Calculated properties

Formula  Space group  System  Functional  Computed width of the largest electronic gap close to E$_F$ [eV]  Computed electronic gap between occupied and empty levels [eV]  Total spin moment m$_s$ of the cell [Bohr magnetons]  Largest on-site spin moment [Bohr magnetons]
antiferroelectric NaCN  Pmmn  O substituting for N, 1 in 16  HSE  4.622  1.813  1  0.201